First-principles data

perovskite-phase SrTiO$_{3}$ with Ca occupying 6 of the Sr sites and Hf occupying 6 of the Ti sites in 8 formula units, one SQS realization, zero-stress geometry, s.g. P1, a ≤ b ≤ c in pseudocubic notation by DFT-LDA (remark: not checked against measurements; the perovskite cell's tilts and polarity may come from its cation order) → mean metal–anion–metal bridging angle between octahedra 149.2 deg, maximum lattice angle deviation from 90° 1.5 deg